First-principles data

Calculations on selenium diffusion along the Σ5 (310)[001] symmetric tilt grain boundary in fcc silver with r2SCAN meta-GGA (remark: this method missed its lab check) yield a segregation energy from the Ag lattice interior, most stable bulk site as reference (negative = stable segregation) of -0.51 eV.